DFT results

With r2SCAN+D3(BJ)-ATM, we obtain for the (100) surface of HfTiGeSi3 (C2) (8.6 Å film) an E<sub>vac</sub> − E<sub>F</sub> of 4.12 eV.